{"formula": "Zn₁₁ScSi", "sg": "C2/m", "xc": "DFT-r2SCAN", "spectral width of the hyperbolic regime [eV]": 0.00, "mean interband ε″ (800–2500 nm)": 53}
{"formula": "YAu2Zn4", "sg": "P42/mnm", "xc": "DFT-r2SCAN", "spectral width of the hyperbolic regime [eV]": 0.00, "mean interband ε″ (800–2500 nm)": 49}
{"formula": "Zr₄CNS₂", "sg": "P3̄m1", "xc": "DFT-r2SCAN", "spectral width of the hyperbolic regime [eV]": 0.00, "mean interband ε″ (800–2500 nm)": 25}
{"formula": "Zn₂Ni₃", "sg": "R3̄m", "xc": "DFT-r2SCAN", "spectral width of the hyperbolic regime [eV]": 0.00, "mean interband ε″ (800–2500 nm)": 31}